Calculated properties

At the DFT-PBE level, Ti<sub>4</sub>Nb<sub>3</sub>Ga [Im-3m] shows a bulk elastic modulus of 131 GPa. At the DFT (r2SCAN) level, KSrIr<sub>4</sub>Ge<sub>4</sub> [P4/mmm] (without spin polarization) shows a bulk elastic modulus of 57 GPa. At the DFT-PBE level, Na2SiO3 [Cmc21] shows a bulk elastic modulus of 61 GPa. According to r2SCAN+U, FeV2O4 [Fddd] has a bulk elastic modulus of 178 GPa. According to DFT-PBE, Y<sub>2</sub>Cu<sub>5</sub>Be<sub>12</sub> [Cm] has a bulk elastic modulus of 112 GPa. According to DFT (r2SCAN), CsMgSb [P6<sub>3</sub>/mmc] has a bulk elastic modulus of 21 GPa. According to DFT (r2SCAN), Mg2NbN3 [Cmc21] has a bulk elastic modulus of 125 GPa. At the DFT (r2SCAN) level, KNaTa2O6 [I4/mmm] shows a bulk elastic modulus of 211 GPa.